DFT results

compound  symmetry  method  highest zone-centre line's slope with pressure [cm⁻¹ per GPa]  highest zone-centre line's Grüneisen parameter  highest Raman-active line's slope with pressure [cm⁻¹ per GPa]  least Grüneisen parameter of a zone-centre line above 50 cm⁻¹  bulk modulus under hydrostatic pressure [GPa]  highest vibration at Γ, without the longitudinal shift [cm⁻¹]
TaNb2Be2  P4/mbm  r2SCAN  4.75  1.30  4.75  0.58  177  648